With PBEsol on HSE06 geometries, we obtain for Mn on Ga's site next to P on N's site in wurtzite GaN [P63mc] (charge +1, spin 3/2, about Cs symmetry, nucleus: Ga with 3 N at 1.92 to 1.93 Å and 1 P at 2.25 Å, 3.72 Å from the atom with the most spin, mean of 2 alike) (remark: the isotropic part lacks core polarization) a ⁶⁹Ga isotropic hyperfine coupling of 14.7 MHz and a dipolar hyperfine coupling T(⁶⁹Ga) (A∥ = A<sub>iso</sub> + 2T) of 2.30 MHz.
Calculations on the C-Ca pair (CAl–CaAl) in alpha-Al<sub>2</sub>O<sub>3</sub> (in its lowest form at each charge) with DFT (r2SCAN) (remark: the supercell may bias an open shell's anisotropy; not checked against measurements) yield a lowest principal value of the force dipole tensor at defect charge q = -1, Fermi level at the top of the valence band (positive when it dilates the crystal) of 9.5 eV, a middle eigenvalue of the elastic dipole tensor, charge state -1, E<sub>F</sub> at the valence band maximum (positive for lattice expansion) of 23.7 eV and a maximum principal elastic dipole, charge -1, E<sub>F</sub> − E<sub>VBM</sub> = 0 (positive for expansion) of 37.1 eV.
Calculations on a bilayer of boron phosphide on MoSSe (S-Mo-Se from the bottom) with its upper layer shifted 1/6 of the cell's long diagonal from AbA Ab stacking (sites lettered from the bottom, anions in capitals, strained to a common lattice, AbA Bc is at 1/3) with r2SCAN+rVV10 (remark: not checked against measurements) yield an energy relative to AbA Bc stacking of 28.85 meV per unit cell, a spacing of the atomic planes bounding the van der Waals gap of 3.658 angstrom and a change in electrostatic potential from the bottom vacuum to the top vacuum of 849.3 mV.
With CCSD(T)//ωB97X-D3(BJ), we obtain for the gas-phase dissociative ionization e⁻ + LaCl2(NHtBu) → LaCl(NHtBu) + Cl⁺ + 2 e⁻ (remark: not checked against measurements) a thermochemical threshold at 0 K of 18.18 eV.
Calculations on the Ga-Mn pair (Ga<sub>Si</sub>–Mn<sub>i</sub>) in diamond cubic Si (charge 0, spin 2, about Cs symmetry, nucleus: Si with 4 Si at 2.34 to 2.43 Å and 1 Mn at 2.45 Å, 2.45 Å from the atom with the most spin) with PBEsol on HSE06 geometries yield a spin-up minus spin-down electron count in the atom's Voronoi cell of 0.068 electrons.
With HISS, we obtain for the vacancy-H pair (Va<sub>N</sub>–H<sub>i</sub>) in β-Si<sub>3</sub>N<sub>4</sub> (on the N site with 3 Si neighbours at a mean 1.73 Å, net spin 1 μB at charge +1 and 0 μB at charge 0, in a metastable form at charge +1) (remark: one charge is never the lowest (negative U); such barriers missed their lab check, and real ones can be far lower) a Marcus barrier height for electron trapping at the defect with charge +1 of 1.83 eV, a classical h⁺ capture barrier (CCD curve crossing, q<sub>initial</sub> = 0) of 0.01 eV and a Marcus barrier for valence-band hole capture by the 0 charge state of 0.02 eV.
With ωB97M-V/SMD//B3LYP-D4 with 12 explicit outer waters, we obtain for the aqueous species Ni(C<sub>6</sub>H<sub>18</sub>N<sub>4</sub>)(H<sub>2</sub>O)<sub>2</sub>²⁺ (octahedral, triplet, ligand bound by 4 amine N; ligand, in any protonation state: triethylenetetramine) an intrinsic atomic orbital charge summed over the explicit outer waters of 0.24 e.
Calculations on an Y-for-Zr substitution (YZr) in monoclinic ZrO<sub>2</sub> [P2<sub>1</sub>/c, #14] (charge +1, spin 1, about C1 symmetry, nucleus: Y with 7 O at 2.17 to 2.37 Å, part of the defect, 2.37 Å from the atom with the most spin) with DD-PBE0 on HSE06 geometries (remark: a lower, rearranged state exists) yield a spin-up minus spin-down electron count in the atom's Voronoi cell of -0.006 electrons.